First-principles data

According to a fit to the RPA's screening (on r2SCAN's bands), KMgInSb2 (I-4m2) has an inverse range of the screening of 1.10 Å⁻¹. According to a fit to the RPA's screening (on r2SCAN's bands), PbCl2 (Fm-3m) has an inverse range of the screening of 1.22 Å⁻¹. At the a fit to the RPA's screening (on r2SCAN's bands) level, LiAcTeF2 (R-3m) shows an inverse range of the screening of 1.26 Å⁻¹. According to a fit to the RPA's screening (on r2SCAN's bands), CsCaCl<sub>3</sub> (P6<sub>3</sub>/mmc, hexagonal) has an inverse range of the screening of 1.26 Å⁻¹. At the a fit to the RPA's screening (on r2SCAN's bands) level, Na<sub>2</sub>TeI<sub>6</sub> (R-3, rhombohedral) shows an inverse range of the screening of 1.10 Å⁻¹. According to a fit to the RPA's screening (on r2SCAN's bands), Rb<sub>2</sub>SbBrCl<sub>4</sub> (I4mm, tetragonal) has an inverse range of the screening of 1.21 Å⁻¹. At the a fit to the RPA's screening (on r2SCAN's bands) level, Sr2BN2(N3) (R-3m) shows an inverse range of the screening of 1.26 Å⁻¹. At the a fit to the RPA's screening (on r2SCAN's bands) level, Ruddlesden–Popper Cs<sub>2</sub>PbI<sub>2</sub>Cl<sub>2</sub> shows an inverse range of the screening of 1.12 Å⁻¹. According to a fit to the RPA's screening (on r2SCAN's bands), rock-salt CsH has an inverse range of the screening of 1.11 Å⁻¹. According to a fit to the RPA's screening (on r2SCAN's bands), MgZnTe<sub>2</sub> (I-42d, tetragonal) has an inverse range of the screening of 1.13 Å⁻¹.